DFT results

* ordered In₀.₄Ga₀.₂Al₀.₄N (#160): PET-OMat-S (machine-learned potential) elastic stiffness coefficient c44 71.45 GPa, Hill-averaged Poisson ratio 0.264, H_V (empirical estimate) 12.69 GPa, longitudinal acoustic velocity (polycrystalline average) 6.952 km/s, S-wave velocity of the polycrystalline material 3.934 km/s, elastic Debye temperature θ_D 554.7 K
* Tl₂CaSi₂ (#99): PET-OMat-S (machine-learned potential) elastic stiffness coefficient c44 24.46 GPa, Hill-averaged Poisson ratio 0.275, longitudinal acoustic velocity (polycrystalline average) 3.380 km/s, S-wave velocity of the polycrystalline material 1.882 km/s, elastic Debye temperature θ_D 200.0 K
* Ti₂BiNaO₆ (#99): SevenNet-l3i5+D3(BJ) (machine-learned potential) elastic stiffness coefficient c44 34.56 GPa, Hill-averaged Poisson ratio 0.295
* B1 GeC: LDA elastic stiffness coefficient c44 153.8 GPa, Hill-averaged Poisson ratio 0.244, longitudinal acoustic velocity (polycrystalline average) 7.020 km/s, S-wave velocity of the polycrystalline material 4.087 km/s, elastic Debye temperature θ_D 629.1 K